Calculated properties

At the r²SCAN level, monoclinic Cu₆Ge₅ (space group C2/c, No. 15) shows an unscreened plasma frequency of 5.86 eV, a Fermi-surface rms average of vF of 7.63 ×10⁵ m/s, a ρλ of 11.6 ×10⁻¹⁶ Ω m², a lowest free-carrier plasma energy of 5.56 eV, an ωp,max of 6.28 eV and a resistivity scaling figure of merit ρλ for the best axis of 10.5 ×10⁻¹⁶ Ω m².

According to r²SCAN, BaRhIn3Sn (space group Pmma) has an unscreened plasma frequency of 3.30 eV, a Fermi-surface rms average of vF of 5.95 ×10⁵ m/s, a ρλ of 27.9 ×10⁻¹⁶ Ω m², a lowest free-carrier plasma energy of 3.00 eV, an ωp,max of 3.61 eV and a resistivity scaling figure of merit ρλ for the best axis of 24.1 ×10⁻¹⁶ Ω m².

At the r2SCAN+rVV10 level, monoclinic Y₆Ge₂AsSe₃ (space group C2/m, No. 12) shows an unscreened plasma frequency of 3.19 eV, a Fermi-surface rms average of vF of 7.37 ×10⁵ m/s, a ρλ of 36.8 ×10⁻¹⁶ Ω m², a lowest free-carrier plasma energy of 2.72 eV, an ωp,max of 3.50 eV and a resistivity scaling figure of merit ρλ for the best axis of 31.8 ×10⁻¹⁶ Ω m².

At the r²SCAN level, WNi6Ir (space group Fmmm) shows an unscreened plasma frequency of 3.12 eV, a Fermi-surface rms average of vF of 2.18 ×10⁵ m/s, a ρλ of 12.3 ×10⁻¹⁶ Ω m², a lowest free-carrier plasma energy of 2.77 eV, an ωp,max of 3.38 eV and a resistivity scaling figure of merit ρλ for the best axis of 10.4 ×10⁻¹⁶ Ω m².